First-principles data

## monoclinic GaIn3N2Sb2 [Pm, monoclinic]
MACE-MPA-0 (machine-learned potential) results
volume: 24 Å^3/atom

## trigonal Ba2Cu6In intermetallic [P-3m1, trigonal]
PET-OMat-S (machine-learned potential) results
polycrystalline shear modulus in the Voigt-Reuss-Hill approximation: 10.39 GPa
Young's modulus (Voigt–Reuss–Hill average): 29.06 GPa
elastic modulus C11: 53.03 GPa
elastic modulus C12: 48.09 GPa
elastic modulus C13: 37.66 GPa
elastic modulus C33: 77.91 GPa